DFT results

Within HSE, ordered K0.5Na0.5CrO2 in R-3m is found to have a spin-alignment-induced bandgap narrowing in HSE06 of 0.57 eV and a FM-state bandgap (HSE06) of 4.22 eV. Within r2SCAN+rVV10, ZrTi2S6 in P21/m is found to have a magnetic moment per atom of 0.00 μ_B/atom. Within r2SCAN+rVV10, stannite CuZn2InS4 in I-42m is found to have a V/N of 20.1 A^3/atom. Cs2NiI6 in Fm-3m was studied in r²SCAN, where its V/N equals 41.1 A^3/atom.